Q: What does DFT (r2SCAN) give for Ir3Zr (Pm-3m) (in the TiIr3 lattice)?
A: The N(E) within ~0.2 eV of E_F is 0.564 states/eV per atom and the mean carrier speed at the Fermi energy is 6.055 10⁵ m/s.

Task: estimate the rSCAN result for Al4CuPt (I422).
Answer: N(E) within ~0.2 eV of E_F 0.360 states/eV per atom